First-principles data

GAM predicts that PtNiAl2 (Fm-3m) has an elastic stiffness coefficient c44 of 119.1 GPa and a ν (Hill average) of 0.331.
MEAM (force field) predicts that MnFe2Ni (R-3m) has an elastic stiffness coefficient c44 of 37.57 GPa, a ν (Hill average) of 0.359, an isotropic aggregate VP of 5.434 km s⁻¹, a shear sound speed (polycrystalline) of 2.546 km s⁻¹ and an elastic Debye temperature θD of 375.0 K.
PET-OMAD-S (machine-learned potential) gives Nb3Au (P4/mmm) an elastic stiffness coefficient c44 of 43.97 GPa, a ν (Hill average) of 0.378, an isotropic aggregate VP of 4.489 km s⁻¹, a shear sound speed (polycrystalline) of 1.989 km s⁻¹ and an elastic Debye temperature θD of 258.0 K. Experimentally, Nb3Au (A15, Pm-3n) has a Debye temperature of 280 K (calorimetric).
SevenNet-l3i5 (machine-learned potential) gives CdSb2PbO6 (R3) an elastic stiffness coefficient c44 of 6.75 GPa, a ν (Hill average) of 0.375, an isotropic aggregate VP of 2.663 km s⁻¹, a shear sound speed (polycrystalline) of 1.190 km s⁻¹ and an elastic Debye temperature θD of 156.1 K.
MACE-MPA-0 (machine-learned potential) gives Zr3Mg2 (R-3m) an elastic stiffness coefficient c44 of 34.35 GPa, a ν (Hill average) of 0.338, an isotropic aggregate VP of 4.700 km s⁻¹, a shear sound speed (polycrystalline) of 2.328 km s⁻¹ and an elastic Debye temperature θD of 276.2 K.
PBEsol predicts that Na2PdH6 (Fm-3m) has an elastic stiffness coefficient c44 of 16.94 GPa, a ν (Hill average) of 0.226, an isotropic aggregate VP of 4.021 km s⁻¹, a shear sound speed (polycrystalline) of 2.393 km s⁻¹ and an elastic Debye temperature θD of 359.4 K.
PBEsol predicts that SrCaPtCu (F-43m) has an elastic stiffness coefficient c44 of 23.78 GPa, a directionally averaged bare plasma frequency of 5.080 eV, a product of resistivity and electron mean free path, averaged over directions of 13.05 10⁻¹⁶ Ω m², a ν (Hill average) of 0.315, an isotropic aggregate VP of 3.422 km s⁻¹ and a shear sound speed (polycrystalline) of 1.780 km s⁻¹.
PET-OMat-S (machine-learned potential) predicts that SrBe2P2 (P-3m1) has an elastic stiffness coefficient c44 of 50.60 GPa, a ν (Hill average) of 0.198, an isotropic aggregate VP of 6.761 km s⁻¹, a shear sound speed (polycrystalline) of 4.149 km s⁻¹ and an elastic Debye temperature θD of 525.2 K.